First-principles data

Ba₂RhZn in P6₃/mmc was studied in r²SCAN+rVV10, where its average partial charge on barium by Bader partitioning equals 0.79 e, its average partial charge on rhodium by Bader partitioning equals -1.33 e and its average partial charge on zinc by Bader partitioning equals -0.26 e.
Within r²SCAN+U, CaPuO₂I in P2₁/m is found to have an average partial charge on calcium by Bader partitioning of 1.57 e, an average partial charge on plutonium by Bader partitioning of 1.98 e, an average partial charge on oxygen by Bader partitioning of -1.39 e and an average partial charge on iodine by Bader partitioning of -0.78 e.
Within r²SCAN+U, CuNi₂Ti₃(PO₄)₆ in P1 is found to have an average partial charge on copper by Bader partitioning of 1.42 e, an average partial charge on nickel by Bader partitioning of 1.47 e, an average partial charge on titanium by Bader partitioning of 2.48 e, an average partial charge on phosphorus by Bader partitioning of 3.90 e and an average partial charge on oxygen by Bader partitioning of -1.47 e.
Within r2SCAN, Ag₃ZnIn₂ in C2/c is found to have an average partial charge on silver by Bader partitioning of -0.24 e, an average partial charge on zinc by Bader partitioning of 0.16 e and an average partial charge on indium by Bader partitioning of 0.29 e.
Within r2SCAN, CaMg₃In₄ in P4/mmm is found to have an average partial charge on calcium by Bader partitioning of 1.28 e, an average partial charge on magnesium by Bader partitioning of 1.41 e and an average partial charge on indium by Bader partitioning of -1.38 e.
AgInAl₄Se₈ in C2 was studied in r²SCAN+rVV10, where its average partial charge on silver by Bader partitioning equals 0.31 e, its average partial charge on indium by Bader partitioning equals 1.16 e, its average partial charge on aluminum by Bader partitioning equals 2.21 e and its average partial charge on selenium by Bader partitioning equals -1.29 e.
Within r²SCAN+rVV10, C₂₆H₂₈CoN₄O₁₂ in P1̄ is found to have an average partial charge on nitrogen by Bader partitioning of -1.33 e, an average partial charge on hydrogen by Bader partitioning of 0.21 e, an average partial charge on cobalt by Bader partitioning of 1.42 e, an average partial charge on carbon by Bader partitioning of 0.50 e and an average partial charge on oxygen by Bader partitioning of -1.24 e.
Within r²SCAN+U, NaPuSn₂Cl₈ in P1̄ is found to have an average partial charge on sodium by Bader partitioning of 0.90 e, an average partial charge on plutonium by Bader partitioning of 2.08 e, an average partial charge on tin by Bader partitioning of 1.37 e and an average partial charge on chlorine by Bader partitioning of -0.71 e.
Within r2SCAN, La₂Co₂Br in P6̄m2 is found to have an average partial charge on lanthanum by Bader partitioning of 1.35 e, an average partial charge on cobalt by Bader partitioning of -0.92 e and an average partial charge on bromine by Bader partitioning of -0.86 e.
Within r²SCAN+rVV10, YAg₂Sn₃Se₆ in C2/m is found to have an average partial charge on silver by Bader partitioning of 0.39 e, an average partial charge on yttrium by Bader partitioning of 1.93 e, an average partial charge on tin by Bader partitioning of 0.99 e and an average partial charge on selenium by Bader partitioning of -0.95 e.
Within r²SCAN+rVV10, AgNbBr₆ in R3̄ is found to have an average partial charge on silver by Bader partitioning of 0.59 e, an average partial charge on niobium by Bader partitioning of 2.13 e and an average partial charge on bromine by Bader partitioning of -0.45 e.
Within r2SCAN, Sc₂W₃Si₄ in P2₁/c is found to have an average partial charge on scandium by Bader partitioning of 1.52 e, an average partial charge on tungsten by Bader partitioning of 0.08 e and an average partial charge on silicon by Bader partitioning of -0.82 e.
Within r2SCAN, Hf2SnN in R3m is found to have an average partial charge on hafnium by Bader partitioning of 1.45 e, an average partial charge on tin by Bader partitioning of -0.94 e and an average partial charge on nitrogen by Bader partitioning of -1.97 e.
Within r2SCAN, MoRh₅Zn₄ in P4/mmm is found to have an average partial charge on molybdenum by Bader partitioning of 0.82 e, an average partial charge on rhodium by Bader partitioning of -0.52 e and an average partial charge on zinc by Bader partitioning of 0.45 e.
Within r2SCAN, CsSi₂P₃ in C2/c is found to have an average partial charge on cesium by Bader partitioning of 0.78 e, an average partial charge on silicon by Bader partitioning of 2.04 e and an average partial charge on phosphorus by Bader partitioning of -1.62 e.
NaReH₂Cl₈ in P1̄ was studied in r²SCAN+rVV10, where its average partial charge on sodium by Bader partitioning equals 0.88 e, its average partial charge on rhenium by Bader partitioning equals 2.00 e, its average partial charge on hydrogen by Bader partitioning equals 0.36 e and its average partial charge on chlorine by Bader partitioning equals -0.45 e.